{"formula": "MnPd5As", "sg": "P4/mmm, no. 123", "case": "substitutional Pb impurity at the As site, 1 in 4", "xc": "GGA-PBEsol", "ΔE_sub [eV]": 1.8}
{"formula": "CdZn2Se3", "sg": "I-4m2", "case": "Ag substituting for Cd, 1 in 5", "xc": "SevenNet-0+D3(BJ) (machine-learned potential)", "ΔE_sub [eV]": 1.2}
{"formula": "mitrofanovite Pt3Te4", "sg": "R-3m, no. 166", "case": "substitutional Lu impurity at the Pt site (next to 6 Te), 1 in 21", "xc": "r²SCAN", "remark": "doubtful", "ΔE_sub [eV]": -1.1}
{"formula": "Ru6CoAg", "sg": "P4/mmm, no. 123", "case": "substitutional Zn impurity at the Ag site, 1 in 4", "xc": "r²SCAN", "ΔE_sub [eV]": -1.4}
{"formula": "ordered Mg0.75Zn0.25Cu2", "sg": "Cm, no. 8", "case": "substitutional Pt impurity at the Cu site (site 3 of 4), 1 in 24", "xc": "GGA-PBEsol", "ΔE_sub [eV]": -1.0}
{"formula": "rhombohedral double perovskite Ba2BiTaO6", "case": "substitutional La impurity at the Ba site, 1 in 8", "xc": "MACE-MPA-0 (machine-learned potential)", "ΔE_sub [eV]": -0.9}
{"formula": "NbWS2Te2", "case": "substitutional Se impurity at the S site (next to 2 Nb and 1 W) in a sheet, 1 in 12", "xc": "r²SCAN", "remark": "doubtful: the cells may differ in a second way, such as a distortion that only some of them made, so their differences needn't come from the stated change", "ΔE_sub [eV]": 0.5}
{"formula": "ordered W0.375Mo0.625", "sg": "Im-3m, no. 229", "case": "substitutional Fe impurity at the Mo site (next to 8 Mo), 1 in 20", "xc": "BEEF-vdW", "remark": "doubtful: it includes the strain energy of another functional's geometry", "ΔE_sub [eV]": 0.6}